Computed values

[HSE06] ordered Cd0.4Zn0.6S0.6Se0.4 (R3m, #160), (11-20)-oriented surface, 4.0 Å thin film: calculated band gap = 3.49 eV
[MACE-MPA-0 (machine-learned potential)] Cu4SO (P-43m, #215): formation energy = -0.27 eV per atom